Formula	Symmetry	Case	Theory	Remark	Calculated band gap [eV]
hexagonal RbZrBr3	#194	on the lattice of RbTiBr3	r2SCAN meta-GGA	doubtful: it relaxed to a cell whose proportions differ from the given one's by over 8%	0.00
rhombohedral K5HCl4	#166	-	HSE06 hybrid DFT	-	4.50
CrMoPt6	P-6m2	-	HISS	-	0.00
trigonal Sc3Ni2Cu	#164	-2.4% biaxial strain in the (0001) plane, other dimensions held	HISS	-	0.00
tetragonal Be2SnSiP4	#82	-	HSE06 hybrid DFT	-	1.66
trigonal CaSnTeO6	#149	+3% uniaxial strain along [1-100], other dimensions held	HSE06 hybrid DFT	-	4.33
tetragonal Sn2OF2	#137	-	WC	-	1.95
ordered NbS1.5Te0.5	-	2D sheet	HSEsol	-	0.00
rhombohedral Pb2SnCdTe4	#160	R3m order with 10% unlike pairs	evGW0@r2SCAN	-	0.26
orthorhombic VIrRhCo	#47	at 8 GPa	WC	-	0.00
Pt5ZnSi	P4/mmm	-	DFT-LDA	-	0.00
cubic SrGeF6	#225	-	r2SCAN meta-GGA	-	7.29
monoclinic Bi2YS4Cl	#12	-	HSE06 hybrid DFT	-	2.51
cubic NbMoRuPt	#216	-	r2SCAN meta-GGA	-	0.00
trigonal SnGeSSe3	#156	+0.8% biaxial strain in the (0001) plane	BEEF-vdW	-	0.00
Fe3Au8	C2/m	no spin	DFT (PBEsol)	-	0.00